With r2SCAN meta-GGA, we obtain for Bi_C in CN4Si2 [Aea2] (remark: this charge state isn't settled) a distance from the Bi atom to its nearest neighbour, N (charge +1) of 2.10 Å and a displacement of the Bi atom from the lattice site (charge +1) of 1.58 Å.